DFT results

1. clean (0001) surface of ruthenium, Cl atom (in Cl3Hf; bonded to Hf) of the adsorbed product of the step HfCl4 → HfCl3* + Cl*, coverage 0.99 per nm²: PBEsol ΔSCF on r2SCAN+rVV10 geometries (remark: not checked against measurements; the product may have lower forms) Cl 2p3/2 binding energy shift relative to Cl bonded to Hf in gas-phase HfCl4 (work function of the adsorbate-free surface added) -2.26 eV
2. dissociation of Al(acac)* into Al* and acac* on Cu(111), acac: acetylacetonate: harmonic transition-state theory on rev-vdW-DF2 (remark: this method missed its lab check on barriers) lg(k_fwd/s⁻¹) at 200 °C -11.5, lg(k_fwd/s⁻¹) at 300 °C -7.3, lg(k_fwd/s⁻¹) at 400 °C -4.2, base-10 logarithm of the per-site reverse rate constant in s⁻¹ at 300 °C and unit coverages 12.1
3. O vacancy near the amorphous Al2O3/β-Ga2O3(-201) interface, 3.1 Å into the β-Ga2O3 from interface 2, at a site bonded to 3 Ga: HSE06 (remark: one site in one model; this method missed its lab check) U_eff = E(q+1) + E(q−1) − 2E(q) at q = +1 -0.50 eV
4. low-density amorphous structure of InGaZnO4 at 5.24 grams per cubic centimetre, O atom (neighbours Ga at 1.81 Å (which has 4 O), Zn at 1.86 Å (4 O), In at 2.07 Å (6 O)), defect-free, quenched sample 1, 1 eV broadening, energy scale calibrated to ZnO's measured peak: LAK with a full core hole on r2SCAN geometries (remark: not checked against measurements; a learned potential made the glass) absolute height of the 1st of 2 peaks in the oxygen K-edge absorption spectrum 1.23 Mb, O K-edge XANES peak height (absolute cross section, 2nd of 2 peaks) 0.71 Mb